DFT results

ordered Na1.5Li0.5S3 [Cm, no. 8] was studied in DFT (PBE) (remark: doubtful: it includes the strain energy of another functional's geometry), where its energy of mixing ΔE_mix (reference states: Na2S3 and Li2S3, both in space group Cmc21) equals 12.09 meV atom⁻¹.